We ran r²SCAN molecular dynamics on the recoil ejection of NH2 from the surface of AlN (10-10) bearing one NH2 on every topmost Al atom and one H on every topmost N atom (individual trajectory after a 5.448 eV surface-normal kick toward the vacuum on NH2 as a whole, linked to the slab by 1 N–Al bond, its N located 0.77 Å below the uppermost atom, 0.93 nm² cell at 0 K) and found that its magnetization integrated over the atomic spheres of the NH2 at 6.89 fs is 0.00 Bohr magnetons, its magnetization integrated over the atomic spheres of the NH2 at 14.95 fs is 0.00 Bohr magnetons, its magnetization integrated over the atomic spheres of the NH2 at 25.42 fs is 0.00 Bohr magnetons, its magnetization integrated over the atomic spheres of the NH2 at 38.92 fs is 0.46 Bohr magnetons, its magnetization integrated over the atomic spheres of the NH2 at 55.42 fs is 0.55 Bohr magnetons and its magnetization integrated over the atomic spheres of the NH2 at 73.42 fs is 0.54 Bohr magnetons.